First-principles data

tetragonal FePd₂Cd (#139) was studied in r²SCAN, where its V/N equals 15 Å3/atom.
monoclinic Tl₃ScF₆ (#15) was studied in r²SCAN, where its calculated band gap equals 4.2 eV.
rhombohedral LiAl₂RuO₆ (#146) was studied in r²SCAN, where its density equals 4.67 g/cm3 and its cohesive energy of the solid equals 5.54 eV/atom.
rhombohedral LaMo₆Se₈ (#148) was studied in r²SCAN (remark: the magnetic order is undecided), where its magnetization M equals 0.0 μ_B/atom.
double perovskite NaLa₂TaO₆ was studied in r2SCAN+rVV10, where its V/N equals 14 Å3/atom.
Within r²SCAN, tetragonal TlCuF₃ (#140) is found to have a V/N of 14 Å3/atom.
trigonal Ta₂WC₂Te₂ (#164) was studied in r2SCAN+rVV10, where its V/N equals 17 Å3/atom.
Within HSEsol, tetragonal Cu₂CdSiS₄ (#121) is found to have a calculated minimum direct band gap of 2.34 eV, a density of 4.38 g/cm3 and an E_compound − E_competing phases of -28 meV atom⁻¹. In the lab, Cu2CdSiS4 (orthorhombic, Pmn21) shows a band gap of 2.45 eV and a density of 4.27 g/cm³ (X-ray density).
Within r²SCAN, monoclinic Rh₅Be₄Ge (#12) is found to have a density of 9.21 g/cm3, an E_compound − E_competing phases of 9 meV atom⁻¹, a cohesive energy of the solid of 5.29 eV/atom and a Fermi-level density of states of 0.26 per eV per atom.
Within r²SCAN, Cs2KTiF6 (Fm-3m) is found to have a calculated band gap of 0.9 eV.
Within r²SCAN, orthorhombic ScAuZn (#63) is found to have a V/N of 18 Å3/atom.
cubic CsRbIn₂F₆ (#216) was studied in HSE06, where its calculated band gap equals 3.8 eV.
cubic Nd₃Pd₃Bi₄ (#220) was studied in r²SCAN, where its bulk modulus equals 73 GPa.
triclinic Mg₃Nb₄O₁₃ (#2) (no spin) was studied in r²SCAN, where its density equals 4.31 g/cm3 and its cohesive energy of the solid equals 6.26 eV/atom.
Within r2SCAN+rVV10, MgIn2S4 (P3m1) is found to have a density of 3.82 g/cm3, an E_compound − E_competing phases of 91 meV atom⁻¹ and a cohesive energy of the solid of 3.74 eV/atom. In the lab, MgIn2S4 (spinel, Fd-3m) shows a density of 4.132 g/cm³ (X-ray density).
Within r2SCAN+U, triclinic Rb₃NiO₂(O₂)₂ (#2) is found to have a largest local moment of 0.78 Bohr magnetons, a magnetisation μ0M of 0.00 T and an E(lowest non-FM order) − E(FM) of -3 meV per magnetic atom.